r2SCAN+rVV10 predicts that the etch step (*Si)2(*SiH)Si(NH2) + H2O(g) + H2O(g) → (*Si)2Si(NH2)(OH) + *SiH2 + H2O(g) (H2O breaking the Si-Si dimer bond, with a second H2O as the proton's relay) on Si(100)-2×1 with each dimer capped by one NH₂ and one H and all NH₂ aligned along one side of the row (1.18 nm² surface cell) has a length of the new Si-O bond in the product of 1.66 Å and a length of the new Si-H bond in the product of 1.48 Å.